First-principles data

crystal & space group & functional & result \\
\hline
Sc$_{12}$In$_3$Sn & #123 & r2SCAN & elastic stiffness constant C$_{11}$ 106 GPa; elastic stiffness constant C$_{12}$ 46.7 GPa; elastic stiffness constant C$_{13}$ 47.2 GPa; elastic stiffness constant C$_{33}$ 105 GPa; elastic stiffness constant C$_{44}$ 52.1 GPa; elastic stiffness constant C$_{66}$ 51.6 GPa \\
ScAg$_2$Bi & #123 & r2SCAN & absorptive part of the interband relative permittivity at 0.5 eV 29; absorptive part of the interband relative permittivity at 0.75 eV 26; absorptive part of the interband relative permittivity at 1 eV 25; absorptive part of the interband relative permittivity at 1.25 eV 26; absorptive part of the interband relative permittivity at 1.5 eV 31; absorptive part of the interband relative permittivity at 2 eV 20 \\
PdCuP & #216 & r2SCAN & DOS at E$_F$ 0.48 per eV per atom \\
FeCo4Al & C2/m & r2SCAN & DOS at E$_F$ 0.73 per eV per atom \\